[ωB97X-D3(BJ)] gaseous SnCl3Br⁻, doublet, anion of: bromotrichlorotin: highest Hirshfeld spin population on one Cl atom = 0.20, Hirshfeld spin population on the Br atom = 0.27
[ωB97X-D3(BJ)] gaseous GeCl3(OEt)⁻, doublet, anion of: trichloro(ethoxy)germane: highest Hirshfeld spin population on one Cl atom = 0.23, Hirshfeld spin population on the ethoxo ligand = 0.04
[ωB97X-D3(BJ)] gaseous SbCl2I⁺, doublet, cation of: dichloroiodoantimony: highest Hirshfeld spin population on one Cl atom = 0.23, Hirshfeld spin population on the I atom = 0.77
[ωB97X-D3(BJ)] gaseous SiCl2(OtBu), name: (tert-butoxo)dichlorosilicon: highest Hirshfeld spin population on one Cl atom = 0.12, Hirshfeld spin population on the tert-butoxo ligand = 0.11
[ωB97X-D3(BJ)] gaseous GeCl2(OtBu), name: (tert-butoxo)dichlorogermanium: highest Hirshfeld spin population on one Cl atom = 0.14, Hirshfeld spin population on the tert-butoxo ligand = 0.15
[ωB97X-D3(BJ)] gaseous TaCl2(OEt)⁻, doublet, anion of: dichloro(ethoxo)tantalum: highest Hirshfeld spin population on one Cl atom = 0.07, Hirshfeld spin population on the ethoxo ligand = 0.00
[ωB97X-D3(BJ)] gaseous TaCl4(OH)⁺, doublet, cation of: tetrachloro(hydroxo)tantalum: highest Hirshfeld spin population on one Cl atom = 0.55, Hirshfeld spin population on the hydroxo ligand = 0.00
[ωB97X-D3(BJ)] gaseous TiCl3(OtBu)⁻, doublet, anion of: (tert-butoxo)trichlorotitanium: highest Hirshfeld spin population on one Cl atom = 0.04, Hirshfeld spin population on the tert-butoxo ligand = 0.01
[ωB97X-D3(BJ)] gaseous ScCl3(C2H4)⁻, doublet, anion of: trichloro(ethylene)scandium: highest Hirshfeld spin population on one Cl atom = 0.03, Hirshfeld spin population on the ethylene ligand = 0.59
[ωB97X-D3(BJ)] gaseous TaCl4(NC4H8)⁻, doublet, anion of: tetrachloro(pyrrolidino)tantalum: highest Hirshfeld spin population on one Cl atom = 0.06, Hirshfeld spin population on the pyrrolidino ligand = 0.06
[ωB97X-D3(BJ)] gaseous SnCl3(NHtBu)⁻, doublet, anion of: (tert-butylamido)trichlorotin: highest Hirshfeld spin population on one Cl atom = 0.20, Hirshfeld spin population on the tert-butylamido ligand = 0.05
[ωB97X-D3(BJ)] gaseous HfCl4(OH2)⁻, doublet, anion of: aquatetrachlorohafnium: highest Hirshfeld spin population on one Cl atom = 0.06, Hirshfeld spin population on the aqua ligand = 0.04
[ωB97X-D3(BJ)] gaseous SnCl3(OiPr)⁻, doublet, anion of: trichloro(isopropoxo)tin: highest Hirshfeld spin population on one Cl atom = 0.21, Hirshfeld spin population on the isopropoxo ligand = 0.04
[ωB97X-D3(BJ)] gaseous NiCl2(AsH3)⁺, doublet, cation of: (arsine)dichloronickel: highest Hirshfeld spin population on one Cl atom = 0.09, Hirshfeld spin population on the arsine ligand = -0.11
[ωB97X-D3(BJ)] gaseous TaCl4(StBu)⁻, doublet, anion of: (tert-butanethiolato)tetrachlorotantalum: highest Hirshfeld spin population on one Cl atom = 0.07, Hirshfeld spin population on the tert-butanethiolato ligand = 0.10
[ωB97X-D3(BJ)] gaseous TiCl3(OCH2CF3)⁻, doublet, anion of: trichloro(2,2,2-trifluoroethoxo)titanium: highest Hirshfeld spin population on one Cl atom = 0.04, Hirshfeld spin population on the 2,2,2-trifluoroethoxo ligand = 0.01